Q: What does r²SCAN give for Sc2Ni15Cu2 (R-3m)?
A: The DOS at the Fermi level is 1.02 per eV per atom.

Task: estimate the r2SCAN+rVV10 result for Ca4PuTe5 (I4/mmm).
Answer: DOS at the Fermi level 0.17 per eV per atom